Compound, Space group, System, Theory, Remark, Result, lab value
ilmenite cadmium metastannate, R-3, "neutral Cd_Sn center, 40-atom supercell, referenced to the pure elements", HSE06, doubtful: it includes the strain energy of another functional's geometry, formation energy 6.0 eV, -
Sr2ZnNBi, P21/m, "Se_Bi center, 1 out of 6", HSE06, doubtful, net spin moment of the cell 0.250 μB; largest spin moment on one atom 0.007 μB, -
Ba2AgAuSb2, P-6m2, "Si_Sb center (next to 3 Ag), 1 out of 8", r2SCAN, -, lattice constant a 4.769 Å; lattice constant c 9.502 Å; mean distance from the doped site to its 3 nearest neighbours 2.544 Å; change in volume per atom -1.150 %, -
(10-10)-oriented Hf2Ni4ZnAl surface, P-3m1, 7.0 Å thick, r2SCAN, -, mean distance to the nearest neighbour 2.406 Å; distance between the film's outermost nuclei 5.597 Å; shortest distance between two atoms 2.346 Å, -
(10-10)-oriented rhombohedral gallium fluoride surface, -, 7.2 Å thick, HSE06, doubtful: two programs disagree under PBEsol, surface energy 0.7 J/m², -
HgZnSeTe, Pm, "neutral V_Te center (next to 3 Hg and 1 Zn), simulation box of 24 atoms", r2SCAN, -, mean outward shift of the defect site's first shell of neighbours -0.150 Å; largest shift of a host atom 0.840 Å, -
In3Ga3P2SbAs3, P1, -, HSE06, doubtful: it includes the strain energy of another functional's geometry, energy of mixing from In3Ga3P2Sb4 and In3Ga3P2As4 in the C222 structure 8.894 meV/atom, -
CdSbO3, R3, "neutral Sb vacancy (site 1 of 2), 30-atom cell, from the pure elements", SevenNet-l3i5 (machine-learned potential), -, formation energy 1.8 eV, -
CaAuIn, Pnma, "(100) surface, 3.6 Å film", HSE12, -, theoretical band gap 0.0 eV, -
La6GeBi2Te3, C2/m, "neutral Ge-on-Bi antisite, 36-atom cell", r2SCAN, -, mean outward shift of the defect site's first shell of neighbours -0.160 Å; largest shift of a host atom 0.193 Å, -
Sb2Se3 (antimony selenide), P21/m, "(010) slab, 6.0 Å thick", HISS, -, theoretical smallest direct gap 1.808 eV, "bulk Sb2Se3 (orthorhombic, Pnma): smallest direct gap = 1.17 eV (298 K)"
(101)-oriented Co2Pt2Ni3 surface, I4/mmm, 7.8 Å thick, PBEsol, -, magnetic moment 0.9 μB per atom, -